{"compound": "Si₄C₃Sn", "space_group": "R3m, rhombohedral", "system": "neutral Sn monovacancy, supercell size: 32 atoms", "method": "r2SCAN", "density of states within about 0.4 eV of the Fermi energy [states/eV per atom]": 0.175}
{"compound": "Al₂GeTe (110)", "space_group": "I4̄2d, tetragonal", "system": "slab thickness = 10.5 Å", "method": "MS-PBEl", "electron affinity χ [eV]": 4.27}